Simulation summary

orthorhombic MgVO3 (space group Cmcm, orthorhombic), under biaxial strain of +2.4% in the (100) plane; vdW-DF2; magnetic moment per atom 0.20 μB per atom
tetragonal FePt5 (space group P4/mmm, tetragonal), uud state; PBEsol; magnetic moment per atom 0.16 μB per atom
cubic Re7Fe (space group Fm-3m, cubic), fixed Mn7Fe cell; MS-PBEl; magnetic moment per atom 0.00 μB per atom
trigonal Ru3Ag2Co7 (space group P3m1, trigonal); r²SCAN-L; magnetic moment per atom 0.91 μB per atom
cubic MnFe (space group Pm-3m, cubic); PBEsol+SOC; magnetic moment per atom 1.52 μB per atom
tetragonal Hf2Ir2Co2SnAl (space group P-4m2, tetragonal); MS0; magnetic moment per atom 0.38 μB per atom
antifluorite K2ReCl6 (space group Fm-3m, cubic), +3% strain applied along the [001] axis; HSE06 (remark: not the ground state); magnetic moment per atom 0.33 μB per atom
trigonal BaFeS2O8 (space group P-3m1, trigonal), uniaxially strained by +1.5% along [0001], zero transverse strain; PBEsol; magnetic moment per atom 0.33 μB per atom
tetragonal VCo3 (space group I4/mmm, tetragonal); r2SCAN (remark: doubtful); magnetic moment per atom 0.80 μB per atom
Na2ScRuO6 (space group P4/mmm), P4/mmm order with 33% unlike pairs; OFR2; magnetic moment per atom 0.05 μB per atom
tetragonal FeIr4In3 (space group P4/mmm, tetragonal); WC; magnetic moment per atom 0.52 μB per atom
orthorhombic Ta3FePt (space group Cmme, orthorhombic); HSE06; magnetic moment per atom 0.50 μB per atom
monoclinic Mn2FePtNi8 (space group Cm, monoclinic), under biaxial strain of +0.8% in the (100) plane; PBEsol; magnetic moment per atom 1.21 μB per atom
cubic MnRh (space group Pm-3m, cubic); r2SCAN; magnetic moment per atom 2.11 μB per atom
orthorhombic Mn2IrO4 (space group Imma, orthorhombic), Imma configuration, 62% heteroatomic pairs; PBEsol (remark: not the ground state); magnetic moment per atom 1.02 μB per atom
tetragonal MnPd5As (space group P4/mmm, tetragonal); v2-sregTM (remark: not the ground state); magnetic moment per atom 0.00 μB per atom
tetragonal Ni8Ga (space group I4/mmm, tetragonal); HSE06 (remark: doubtful: the cell isn't fully relaxed); magnetic moment per atom 0.63 μB per atom
MnPd4Au (space group P-1); HSE06; magnetic moment per atom 0.00 μB per atom
monoclinic MnV2S2Se2 (space group C2/m, monoclinic), parallel spins; MGGAC; magnetic moment per atom 0.90 μB per atom
BaCaRuInO6 (space group F-43m); LDA (remark: not the ground state); magnetic moment per atom 0.28 μB per atom
monoclinic Pt7Ni3 (space group C2/m, monoclinic), AFM, alternating (010) planes; PBEsol; magnetic moment per atom 0.00 μB per atom
HfFe4Zr (space group F-43m), on the lattice of HfFe4Pd; HSE06; magnetic moment per atom 1.33 μB per atom
tetragonal Sc2MnCdC (space group P4/mmm, tetragonal), fixed Sc2MnAuC cell; LDA; magnetic moment per atom 0.00 μB per atom
Mg2NiCd (space group Fm-3m), on the lattice of Mg2NiCu; AM05; magnetic moment per atom 0.00 μB per atom
trigonal Cr2PdTe6 (space group P-31m, trigonal); r²SCAN+rVV10; magnetic moment per atom 0.60 μB per atom
Fe4Ni3 (space group I4/mmm); PBEsol; magnetic moment per atom 1.78 μB per atom
cubic Ti3SnO (space group Pm-3m, cubic); optB88-vdW; magnetic moment per atom 0.43 μB per atom
monoclinic MnGeSe4 (space group P2/m, monoclinic), AFM, alternating (001) planes; LDA; magnetic moment per atom 0.00 μB per atom
WCoNi2Ge2 (space group P4mm); HISS; magnetic moment per atom 0.49 μB per atom
orthorhombic Ag4Co (space group Ibam, orthorhombic), -0.75% strain applied along the [100] axis; HSE06; magnetic moment per atom 0.42 μB per atom
trigonal Fe5Si (space group P-3m1, trigonal), under biaxial strain of +0.5% in the (0001) plane; LDA; magnetic moment per atom 1.45 μB per atom
tetragonal Mn2Fe3Ni2 (space group I4mm, tetragonal); r2SCAN (remark: doubtful); magnetic moment per atom 1.28 μB per atom